We ran r2SCAN+rVV10 on a Ni atom (bonded to 4 C, and to 3 Ru of the surface) of intact adsorbed NiCp2 on bare Ru(0001) surface (coverage 0.99 per nm²) (remark: partly dissociated, with a bond stretched by over 18%) and found that its smallest bonded Ni–C distance is 1.96 angstrom, its distance from Ni to its farthest bonded C neighbor is 2.27 angstrom, its shortest Ni–Ru bond length to the surface is 2.35 angstrom, its maximum bond length r$_{max}$(Ni–Ru_surf) is 2.68 angstrom and its z − z(top heavy atom of the adsorbate-free surface) is 1.8 angstrom.